DFT results

When Sc<sub>2</sub>PtAu (P4/mmm) is calculated with r2SCAN, the principal EFG component V<sub>zz</sub> at the Au site is 0.36 ×10²¹ V/m² and the asymmetry parameter of the electric field gradient at Au is 0.00.
We ran r2SCAN with HSE06 band edges on substitutional Re on the Zn site in wurtzite ZnO (P6<sub>3</sub>mc) (in the growth limit that most favours this defect) and found that its formation energy (charge +4, Fermi level at VBM) is -3.43 eV and its formation energy (charge +3, Fermi level at VBM) is -3.09 eV.
When Co<sub>3</sub>Pt<sub>5</sub> (Cmmm) is calculated with r2SCAN with spin–orbit coupling, the MAE per unit volume is 0.43 MJ/m³, the magnetocrystalline anisotropy energy is 0.10 meV per magnetic atom, the anisotropy field B<sub>a</sub> is 1.3 T, the magnetic hardness parameter √(K/(μ₀M_s²)) is 0.86 and the theoretical (BH)_max is 146 kJ/m³.
When electrons in the conduction band of Ga<sub>7</sub>Se<sub>10</sub> (R32) is calculated with r2SCAN with spin–orbit coupling, the thermoelectric power at 300 K and a carrier density of 1e+21 cm⁻³ is -71 μV/K.
We ran r2SCAN+rVV10 and r2SCAN on ZnInGaSe<sub>3</sub>S (P1) and found that its hole effective mass including the polaron correction is 0.95 m0.
We ran r2SCAN on a-Co-Ge-Zr-B (13 at.% Ge, 9 at.% Zr and 5 at.% B, balance Co) (remark: a learned potential made the glass; the density missed its lab check) and found that its mean coordination by solid-angle shells is 12.135 and its mean bond length by solid-angle shells is 2.567 Å.
When Mg<sub>2</sub>Ge<sub>2</sub>As<sub>3</sub>P (C2) is calculated with r2SCAN, the vibrational free energy F<sub>vib</sub> at T = 298 K is -8 meV/atom.
When Cl on O's site in ZnWO4 (P2/c) (site 4g at 0.24 0.12 0.6, in the growth that favours it most) is calculated with r2SCAN with HSE06 band edges, the formation energy (charge +1, Fermi level at VBM) is -1.35 eV.
We ran r2SCAN on La<sub>2</sub>NiSi (R3m) and found that its principal EFG component V<sub>zz</sub> at the Ni site is 8.20 ×10²¹ V/m², its asymmetry parameter of the electric field gradient at Ni is 0.00, its absolute value of the nuclear quadrupole coupling constant of nickel is 32.1 MHz, its highest pure quadrupole resonance frequency of nickel is 16.1 MHz, its principal EFG component V<sub>zz</sub> at the Si site is 0.24 ×10²¹ V/m² and its asymmetry parameter of the electric field gradient at Si is 0.00.
When holes in Ba<sub>2</sub>TiSe<sub>2</sub>S<sub>2</sub> (I4/mmm) is calculated with HSE06 with spin–orbit coupling, the thermoelectric power at 900 K and a carrier density of 1e+19 cm⁻³ is 6 μV/K.
When 197Au Mössbauer spectroscopy of Hf<sub>3</sub>Co<sub>8</sub>Au (P3m1) is calculated with r2SCAN, the Au quadrupole splitting is 0.00 mm/s, the principal EFG component V<sub>zz</sub> at the Au site is -0.029 ×10²¹ V/m² and the asymmetry parameter of the electric field gradient at Au is 0.00.
When SrMg11Au (C2/m) is calculated with r2SCAN, the absolute value of the nuclear quadrupole coupling constant of gold is 32.7 MHz and the highest pure quadrupole resonance frequency of gold is 16.4 MHz.
We ran r2SCAN on 197Au Mössbauer spectroscopy of Ba<sub>2</sub>AgAu<sub>6</sub>Si (R-3m) and found that its Au quadrupole splitting is -2.59 mm/s, its principal EFG component V<sub>zz</sub> at the Au site is -24.4 ×10²¹ V/m² and its asymmetry parameter of the electric field gradient at Au is 0.07.
We ran r2SCAN+rVV10 on La2RuC (Immm) and found that its C 2p electron count per atom (filled states) is 3.1 and its centre of gravity of the occupied C 2p states with respect to the Fermi energy is -3.30 eV.
We ran r2SCAN+rVV10 on Pb3HgO3 (R-3) and found that its principal EFG component V<sub>zz</sub> at the Hg site is 1.33 ×10²¹ V/m², its asymmetry parameter of the electric field gradient at Hg is 0.00, its absolute value of the nuclear quadrupole coupling constant of mercury is 12.4 MHz and its highest pure quadrupole resonance frequency of mercury is 6.22 MHz.
We ran r2SCAN with spin–orbit coupling on FeZn<sub>8</sub> (Immm) and found that its orbital moment per Fe atom for M ∥ [0.08 0 1] is 0.066 Bohr magnetons and its orbital moment per Fe atom for M ∥ [1 0 −0.01] is 0.073 Bohr magnetons.